Computed values

According to DFT-r2SCAN, tetragonal Ta2Ga [I4/mcm, #140] has a mean Bader charge on tantalum atoms of 0.59 e and a mean Bader charge on gallium atoms of -1.19 e.
According to DFT-r2SCAN, monoclinic Ce4Mg7Ge6 [C2/m, #12] has a mean Bader charge on cerium atoms of 1.34 e, a mean Bader charge on magnesium atoms of 1.47 e and a mean Bader charge on germanium atoms of -2.61 e.
At the DFT-r2SCAN level, monoclinic Li2CeSc2Se6 [C2/m, #12] shows a mean Bader charge on lithium atoms of 0.91 e, a mean Bader charge on cerium atoms of 1.84 e, a mean Bader charge on scandium atoms of 1.81 e and a mean Bader charge on selenium atoms of -1.21 e.
According to DFT-r2SCAN, trigonal CeTh2O6 [P-3m1, #164] has a mean Bader charge on cerium atoms of 2.40 e, a mean Bader charge on thorium atoms of 2.77 e and a mean Bader charge on oxygen atoms of -1.32 e.
According to r2SCAN+rVV10, monoclinic C7H6ClN5Zn [Cc, #9] has a mean Bader charge on zinc atoms of 1.23 e, a mean Bader charge on carbon atoms of 0.31 e, a mean Bader charge on nitrogen atoms of -0.66 e, a mean Bader charge on hydrogen atoms of 0.10 e and a mean Bader charge on chlorine atoms of -0.68 e.
According to r2SCAN+U, monoclinic V2OF5 [Pc, #7] has a mean Bader charge on vanadium atoms of 2.24 e, a mean Bader charge on oxygen atoms of -0.90 e and a mean Bader charge on fluorine atoms of -0.71 e.
At the DFT-r2SCAN level, hexagonal Y4C2SeS [P-6m2, #187] shows a mean Bader charge on yttrium atoms of 1.87 e, a mean Bader charge on carbon atoms of -2.30 e, a mean Bader charge on selenium atoms of -1.41 e and a mean Bader charge on sulfur atoms of -1.47 e.
According to DFT-r2SCAN, orthorhombic Ta14WRu [Cmmm, #65] has a mean Bader charge on tantalum atoms of 0.16 e, a mean Bader charge on tungsten atoms of -0.88 e and a mean Bader charge on ruthenium atoms of -1.40 e.
According to DFT-r2SCAN, monoclinic CsPdP2O7 [C2, #5] has a mean Bader charge on cesium atoms of 0.94 e, a mean Bader charge on palladium atoms of 1.35 e, a mean Bader charge on phosphorus atoms of 3.85 e and a mean Bader charge on oxygen atoms of -1.43 e.
According to r2SCAN+rVV10, tetragonal Ba2SrSb2 [P4/mbm, #127] has a mean Bader charge on barium atoms of 1.21 e, a mean Bader charge on strontium atoms of 1.30 e and a mean Bader charge on antimony atoms of -1.86 e.
According to DFT-r2SCAN, cubic HfTiRhIr [F-43m, #216] has a mean Bader charge on hafnium atoms of 1.71 e, a mean Bader charge on titanium atoms of 1.50 e, a mean Bader charge on rhodium atoms of -1.23 e and a mean Bader charge on iridium atoms of -1.98 e.
According to DFT-r2SCAN, SrHgCd [P-6m2] has a mean Bader charge on strontium atoms of 1.38 e, a mean Bader charge on mercury atoms of -0.97 e and a mean Bader charge on cadmium atoms of -0.42 e.
According to DFT-r2SCAN, trigonal Hf4Zn2CN [P-3m1, #164] has a mean Bader charge on hafnium atoms of 1.60 e, a mean Bader charge on zinc atoms of -1.07 e, a mean Bader charge on carbon atoms of -2.25 e and a mean Bader charge on nitrogen atoms of -2.02 e.
According to DFT-r2SCAN, Zr3Co8Al [R3m] has a mean Bader charge on zirconium atoms of 1.45 e, a mean Bader charge on cobalt atoms of -0.65 e and a mean Bader charge on aluminum atoms of 0.84 e.
According to r2SCAN+U, cubic Ba2CoNpO6 [Fm-3m, #225] has a mean Bader charge on barium atoms of 1.60 e, a mean Bader charge on cobalt atoms of 1.44 e, a mean Bader charge on neptunium atoms of 2.71 e and a mean Bader charge on oxygen atoms of -1.22 e.
According to r2SCAN+rVV10, monoclinic KZrPS5 [C2/m, #12] has a mean Bader charge on potassium atoms of 0.86 e, a mean Bader charge on zirconium atoms of 2.16 e, a mean Bader charge on phosphorus atoms of 1.63 e and a mean Bader charge on sulfur atoms of -0.93 e.